{"formula": "IrCo3Si4", "sg": "Pm", "case": "on the lattice of IrPd3Si4", "xc": "PBE", "computed bandgap energy [eV]": 0.00}
{"formula": "monoclinic Nb6C5", "case": "+2.4% biaxial (001) strain at constant perpendicular cell length", "xc": "PBEsol", "computed bandgap energy [eV]": 0.00, "experiment": "unstrained Nb6C5 (phase not stated): band gap = 0 eV (a metal, no gap)"}
{"formula": "B2PN", "case": "atomically thin sheet, uniaxial ε = +1.6% along the shortest lattice translation", "xc": "GFN1-xTB (tight binding)", "computed bandgap energy [eV]": 1.28}
{"formula": "Ti2Nb3MoN6", "sg": "Cm", "xc": "PBE", "computed bandgap energy [eV]": 0.00}